Calculations on Se on O's site in InGaZnO4 in P2/m (with its cations ordered, on the O site with 2 Ga + 2 Zn neighbours at a mean 2.03 Å, net spin 1 μB at charge +3 and 0 μB at charge +2, in a metastable form at charge +3) with DD-r²SCAN + one-dimensional multiphonon theory with HSE06 coupling (remark: one charge is never the lowest (negative U); the carrier changes its orbital on the way; from an extrapolated curve; other routes probably dominate; such values missed their lab check badly, and real capture can be far faster) yield a direct multiphonon capture cross-section at 300 K (electron capture at charge +3) of 1.4e-24 cm².
With DD-r²SCAN + one-dimensional multiphonon theory with HSE06 coupling, we obtain for As on N's site in wurtzite GaN in P63mc (net spin 1 μB at charge +1 and 0 μB at charge 0) (remark: from an extrapolated curve; near or past the s-wave limit, so it only shows fast capture; such values missed their lab check badly, and real capture can be far faster) a direct multiphonon capture cross-section at 300 K (hole capture at charge 0) of 3.4e-14 cm².
With HSE06 + one-dimensional multiphonon theory, we obtain for an Ir interstitial defect in α-quartz SiO2 (net magnetization 1 μB (q = 0), 0 μB (q = -1)) (remark: depends on where the coupling is taken; such values missed their lab check badly, and real capture can be far faster) a direct multiphonon capture cross-section at 300 K (electron capture at charge 0) of 4.5e-18 cm², a direct multiphonon capture cross-section at 150 K (electron capture at charge 0) of 3e-18 cm², a direct multiphonon capture cross-section at 450 K (electron capture at charge 0) of 7.9e-18 cm², a direct multiphonon capture coefficient at 300 K (electron capture at charge 0) of 7.5e-11 cm³/s and an activation energy of the capture cross-section near 300 K (electron capture at charge 0) of 0.03 eV.
Calculations on a Pt interstitial defect in β-Si3N4 (net magnetization 1 μB (q = +1), 0 μB (q = 0)) with HSE06 + one-dimensional multiphonon theory (remark: the carrier changes its orbital on the way; one vibration describes it poorly; from an extrapolated curve; other routes probably dominate; depends on where the coupling is taken; such values missed their lab check badly, and real capture can be far faster) yield a direct multiphonon capture cross-section at 300 K (hole capture at charge 0) of 6e-19 cm², a direct multiphonon capture cross-section at 150 K (hole capture at charge 0) of 4.5e-19 cm², a direct multiphonon capture cross-section at 450 K (hole capture at charge 0) of 8.4e-19 cm², a direct multiphonon capture coefficient at 300 K (hole capture at charge 0) of 7e-12 cm³/s and an activation energy of the capture cross-section near 300 K (hole capture at charge 0) of 0.02 eV.
With HISS + one-dimensional multiphonon theory with HSE06 coupling, we obtain for Co on Si's site in 4H-SiC in P63mc (on the hexagonal site of Si, net spin 4 μB at charge -1 and 3 μB at charge -2) (remark: the spin is unsure; from an extrapolated curve; other routes probably dominate; such values missed their lab check badly, and real capture can be far faster) a direct multiphonon capture cross-section at 300 K (hole capture at charge -2) of 1.4e-24 cm².
Calculations on a defect pair of a H interstitial defect and a N interstitial defect in monoclinic HfO2 in P2_1/c (total magnetic moment 0 μB for q = +2 and 1 μB for q = +1, metastable configuration at q = +2) with r²SCAN + one-dimensional multiphonon theory with HSE06 coupling (remark: a lower electronic state was found; one charge is never the lowest (negative U); one vibration describes it poorly; from an extrapolated curve; other routes probably dominate; such values missed their lab check badly, and real capture can be far faster) yield a direct multiphonon capture cross-section at 300 K (electron capture at charge +2) of 1.6e-15 cm².
Calculations on a H interstitial defect in Si-I (total magnetic moment 1 μB for q = 0 and 0 μB for q = -1, metastable configuration at q = 0) with DD-r²SCAN + one-dimensional multiphonon theory with HSE06 coupling (remark: one charge is never the lowest (negative U); other routes probably dominate; such values missed their lab check badly, and real capture can be far faster) yield a direct multiphonon capture cross-section at 300 K (electron capture at charge 0) of 1.2e-19 cm².
With HSE06 + one-dimensional multiphonon theory, we obtain for interstitial N in beta-Ga2O3 in C2/m (net spin 0 μB at charge +3 and 1 μB at charge +2, in a metastable form at charge +3) (remark: the same atoms are lower as another defect; from an extrapolated curve; other routes probably dominate; depends on where the coupling is taken; such values missed their lab check badly, and real capture can be far faster) a direct multiphonon capture cross-section at 300 K (electron capture at charge +3) of 5.4e-17 cm², a direct multiphonon capture cross-section at 150 K (electron capture at charge +3) of 1.7e-17 cm², a direct multiphonon capture cross-section at 450 K (electron capture at charge +3) of 1.6e-16 cm², a direct multiphonon capture coefficient at 300 K (electron capture at charge +3) of 1.2e-09 cm³/s and an activation energy of the capture cross-section near 300 K (electron capture at charge +3) of 0.07 eV.